First-principles data

HfTaNb2N4 in P3m1, No. 156, neutral vacancy on the Nb sublattice (V(Nb)) (site 2 of 2), relative to the pure elements, supercell of 32 atoms; AM05 (remark: doubtful: it includes the strain energy of another functional's geometry); defect formation energy: 3.32 eV
K2AgBi in Cmcm, No. 63; PBE (remark: doubtful); static relative permittivity: 14.3
ZrTa2C3 in P-3m1, neutral Zr vacancy, 24-atom cell, from the pure elements; r²SCAN; defect formation energy: 5.93 eV
Co2PdNi2 in I4mm, No. 107, (110) face, thickness t = 3.5 Å; vdW-DF-cx; density of states N(E) averaged over approximately E_F ± 0.2 eV: 1.245 states/eV per atom; spin polarisation near the Fermi level: -76.83 %; max. atomic spin moment m_s: 1.880 μB
CaCu5-type YNi5; LDA; density of states N(E) averaged over approximately E_F ± 0.4 eV: 1.133 states/eV per atom; spin polarisation near the Fermi level: -13.95 %; max. atomic spin moment m_s: 0.196 μB
CdO in F-43m, No. 216, (110) face, thickness t = 7.1 Å; MACE-MPA-0 (machine-learned potential); surface energy: 0.71 J/m^2; vs expt.: CdO (Fm-3m): mean surface energy 0.5 J/m² (rough surface enthalpy from heat of dissolution of powder, heat of solution calorimetry)
CsLiTeO4 in I-4; PBEsol; calculated widest DOS gap near the Fermi level E_F: 2.869 eV; calculated energy gap between occupied and unoccupied states: 2.869 eV
TiSi in Cmmm, No. 65; WC; density of states N(E) averaged over approximately E_F ± 0.2 eV: 0.587 states/eV per atom; average band velocity magnitude at E_F: 4.357 10⁵ m/s
TaSi4C5 in P3m1, No. 156, Ga-for-Si substitution (Ga(Si)) (site 4 of 4), 1 of 28 replaced; r²SCAN; density of states N(E) averaged over approximately E_F ± 0.4 eV: 0.178 states/eV per atom
Ta2O5, thin (010)-oriented layer, roughly 13 Å in thickness, outermost O sites occupied by S; PBE; density of states N(E) averaged over approximately E_F ± 0.2 eV: 0.585 states/eV per atom
Hg2AsI in R3m, No. 160, (11-20) face, thickness t = 6.7 Å; PBEsol; VBM depth below vacuum: 5.51 eV
RuIr in P4/mmm, No. 123, (110) face, thickness t = 9.5 Å; PBE (remark: doubtful: it includes the strain energy of another functional's geometry); surface energy: 3.17 J/m^2
YAl2N3 in P-3m1, neutral Y vacancy, 24-atom cell; PBEsol (remark: doubtful: the moment doesn't fit the electron count, so bands are partly filled on this k-mesh); calculated widest DOS gap near the Fermi level E_F: 0.706 eV; calculated energy gap between occupied and unoccupied states: 0.000 eV
Na4RuIrO6 in C2; PBEsol; max. atomic spin moment m_s: 1.186 μB
beta-Ge3N4, neutral vacancy on the Ge sublattice (V(Ge)), in the germanium-rich limit, using a cell of 42 atoms; PBEsol (remark: doubtful: it includes the strain energy of another functional's geometry); defect formation energy: 8.77 eV
TiSn3S6Se2 in Cm, P substituting for S (site 4 of 4), 1 in 12; PBEsol; lattice parameter a: 13.14 angstrom; length of lattice vector b: 7.460 angstrom; unit-cell parameter c: 7.129 angstrom; ⟨d_NN⟩ (dopant site, 3-fold coordination): 2.517 angstrom; lattice volume change on a per-atom basis: 2.382 %
orthorhombic perovskite CaTiO3, (001) face, thickness t = 8.0 Å; PBEsol; EA: 3.85 eV
TiVS2 in Pmc21, No. 26, (010) face, thickness t = 5.8 Å; PBEsol; density of states N(E) averaged over approximately E_F ± 0.2 eV: 0.889 states/eV per atom
CuGaTe2 in R-3m, No. 166, (11-20) face, thickness t = 6.0 Å; PBE; workfunction: 4.65 eV
Al4PAs2Sb in Cm, No. 8, (010) face, thickness t = 6.1 Å; PBEsol; VBM depth below vacuum: 5.30 eV
CuAl2-type Zr2Fe, neutral vacancy on the Fe sublattice (V(Fe)), 24-atom host supercell; r²SCAN+SOC; density of states N(E) averaged over approximately E_F ± 0.4 eV: 1.031 states/eV per atom
GaAlP2 in P-4m2, No. 115; PET-OMat-S (machine-learned potential); c44: 61.56 GPa; ν_H: 0.243; polycrystalline longitudinal sound velocity: 6.727 km/s; polycrystalline shear wave velocity: 3.918 km/s; elastic Debye temperature θ_D: 470.0 K
A-type Y2O3, (0001) face, thickness t = 17.7 Å; PBE; calculated energy band gap: 4.15 eV; vs expt.: bulk Y2O3 (Ia-3): band gap 5.8 eV
cubic Ag2O, (111) face, thickness t = 10.7 Å; HSE06@PBE; VBM depth below vacuum: 5.88 eV
Al2AsP in P3m1, No. 156, neutral Li interstitial (Li(i)), 36-atom host supercell; PBE+D3(BJ); calculated widest DOS gap near the Fermi level E_F: 1.769 eV; calculated energy gap between occupied and unoccupied states: 0.000 eV
AuCuSn2 in P-3m1, (10-10) surface, 11.0 Å film; RPBE; workfunction: 4.03 eV
La2AlPt3 in R-3m; PBEsol; average volume per atom: 19.5 A^3/atom
MnP-type PdSi in Pnma, (100) surface, 13.9 Å film; WC (remark: doubtful: it includes the strain energy of another functional's geometry); surface energy: 1.89 J/m^2
O3-NaCrO2, S-for-O substitution (S(O)), 1 of 14 replaced; HSE06 (remark: not the ground state); calculated widest DOS gap near the Fermi level E_F: 4.275 eV; calculated energy gap between occupied and unoccupied states: 4.275 eV; total spin moment m_s of the cell: 21 μB; max. atomic spin moment m_s: 2.900 μB
ZrWC2 in P-6m2, No. 187, (11-20) face, thickness t = 7.6 Å; r²SCAN; density of states N(E) averaged over approximately E_F ± 0.2 eV: 0.459 states/eV per atom
Sr2HfSnO6 in I4/m, No. 87, (100) face, thickness t = 11.4 Å; revPBE (remark: doubtful: it includes the strain energy of another functional's geometry); surface energy: 1.07 J/m^2
GaAl2PAs2 in Cm, No. 8, neutral vacancy on the Al sublattice (V(Al)) (next to 2 As and 2 P), relative to the pure elements, supercell of 36 atoms; r²SCAN; defect formation energy: 4.90 eV